Simulation summary

According to HSE06 hybrid DFT, VNiMg30O32 (P4/mmm, no. 123) has a maximum absolute site-projected moment within V spheres of 2.23 Bohr magnetons and a maximum absolute site-projected moment within Ni spheres of 1.70 Bohr magnetons.
According to r2SCAN meta-GGA, Bi3BO6 (Pnma, no. 62) has a b-axis hole effective mass of 0.99 m_e, an a-axis hole effective mass of 2.2 m_e and a hole effective mass along [001] of 3.3 m_e.